Simulation summary

r2SCAN run on Zr36H (P3m1, No. 156), NM calculation finished: mass density = 6.42 g/cm^3, cohesive energy of the solid = 5.60 eV per atom, density of states at the Fermi level = 0.788 per eV per atom
r2SCAN+rVV10 run on YSe2 (Immm, No. 71) finished: ΔH_f = -1.81 eV per atom
r2SCAN run on Mn3Zn11 (Immm, No. 71), (0 1 0)-oriented surface (remark: on the first side of (010), nearest to Zn) finished: E_a(H2O* dissociation, r2SCAN) = 0.82 eV, dissociative adsorption barrier of gas-phase H2O (r2SCAN) = 0.45 eV, H2O dissociation TS energy (r2SCAN) = 0.447 eV
r2SCAN run on CuGePS (Pmn21) finished: mass density = 4.42 g/cm^3, formation energy with respect to competing phases = 10 meV per atom, cohesive energy of the solid = 3.81 eV per atom
r2SCAN run on MnCo6Al5 (Cmmm) finished: magnetic moment per atom = 0.00 μ_B/atom
r2SCAN run on Mg7In4 (C2/m, No. 12) finished: mass density = 4.21 g/cm^3, formation energy with respect to competing phases = 16 meV per atom, cohesive energy of the solid = 2.08 eV per atom, density of states at the Fermi level = 0.37 per eV per atom
r2SCAN run on Cd8Zn3OsTe12 (P1, No. 1) finished: shear modulus G = 15 GPa, E-modulus = 40 GPa
r2SCAN+rVV10 run on Sr3MgTe4 (P4/mmm) finished: mass density = 4.78 g/cm^3, formation energy with respect to competing phases = 78 meV per atom, cohesive energy of the solid = 3.92 eV per atom
r2SCAN+rVV10 run on OsSbTe (P21/c, No. 14) finished: elongation of the equilibrium crystal shape = 1, Wulff shape flatness = 1.01, surface area fraction of the dominant form on the equilibrium crystal shape = 20 %, surface energy weighted by Wulff facet area fractions = 1.44 J/m², energy of formation for a particle 5 nanometres in size = 0.120 eV per atom, Wulff crystal sphericity = 0.94
r2SCAN+rVV10 run on MgCd2Se3 (Imm2, No. 44), neutral Se-site vacancy finished: change in total supercell magnetisation on introducing a vacancy = 0.00 μ_B
r2SCAN run on Hf2TiN (P63/mmc, No. 194), (10-10)-oriented surface (remark: on (10−10), next to Hf and Ti) finished: final-state energy for H2O dissociation onto adjacent sites (r2SCAN) = -4.00 eV
r2SCAN run on Zr3CdN (Pm-3m, No. 221), neutral N-site vacancy finished: change in total supercell magnetisation on introducing a vacancy = 0.00 μ_B
r2SCAN+rVV10 run on Mg2Rh (I4/mmm, No. 139) finished: ΔH_f = -0.40 eV per atom
r2SCAN+rVV10 run on Ti2Sn3O10 (Cmm2, No. 35), (1 0 0)-oriented surface finished: surface energy σ = 1.27 J/m²
r2SCAN run on HfNb5C4 (C2/m, No. 12) finished: magnetic moment per atom = 0.00 μ_B/atom
r2SCAN+rVV10 run on ScRhGe (Pnma), (101) surface finished: surface energy σ = 1.72 J/m²